CaMn6SiO12 (space group I41/acd)
functional: r2SCAN+U
computed band gap: 0.79 eV

Ho₃SbO₃ (space group C2/m)
functional: DFT-HSE06
remark: 4f levels left out
computed band gap: 0.88 eV

nickel(II) metavanadate (NiV₂O₆) (space group P1̄)
functional: DFT-HSE06
computed band gap: 3.26 eV

Fr₄RhO₅ (space group I4)
functional: DFT-HSE06
computed band gap: 2.09 eV

RbFeCl₃·2H₂O (space group Pcca)
functional: DFT-HSE06
computed band gap: 4.06 eV

Cs₃PbBi₂ (space group Ibam)
functional: DFT-HSE06
computed band gap: 0.00 eV

C36H20N10O10Pb2 (space group P-1)
functional: DFT-HSE06
computed band gap: 3.63 eV

FePt₉Zn₂ (space group P4/mmm)
functional: DFT-r2SCAN
computed band gap: 0.00 eV

C8H7BrO2 (space group P21)
functional: DFT-HSE06
computed band gap: 3.76 eV

V2Mn3Si (space group Cmmm)
functional: DFT-r2SCAN
computed band gap: 0.00 eV

C₁₆H₁₆ClNO₃S (space group P2₁)
functional: r2SCAN+rVV10
computed band gap: 3.21 eV

Mo₂(PO₄)(P₂O₇) (space group C2)
functional: DFT-HSE06
computed band gap: 1.35 eV

BaFe₂I₈ (space group C2/m)
functional: DFT-HSE06
computed band gap: 2.15 eV

CuMnTiS₄ (space group Imma)
functional: DFT-HSE06
computed band gap: 0.00 eV

SrAuSb (space group P6̄m2)
functional: DFT-HSE06
computed band gap: 0.00 eV

Nd₂MgRuO₆ (space group P2₁/c)
functional: DFT-HSE06
remark: 4f levels left out
computed band gap: 1.85 eV